Calculated properties

Within r2SCAN+rVV10, Mn on Bi's site in BiSbTe3 [P2/m] (an ordered alloy) is found to have a nearest-neighbour Mn–Te distance, charge state -1 of 2.89 Å and a Δr(Mn) from the lattice site, q = -1 of 0.16 Å.